Calculated properties

* K₃GeO₃(NH₂) (P-1), (010) slab, terminated by K over H, from the bulk band edges: HSE06 ionisation energy 4.68 eV